Formula, Space group, Theory, Average phonon frequency of the Ag atoms [cm^-1], Average phonon frequency of the Sr atoms [cm^-1], Average phonon frequency of the Sc atoms [cm^-1], Average phonon frequency of the Se atoms [cm^-1], Average phonon frequency of the S atoms [cm^-1]
SrAgScSe₂S, Cmcm, r²SCAN, 95, 97, 162, 130, 226